Calculated properties

Q: What does SevenNet-l3i5 (machine-learned potential) give for ScYBiAlO6 (space group R3)?
A: The formation enthalpy is -2.7 eV atom⁻¹.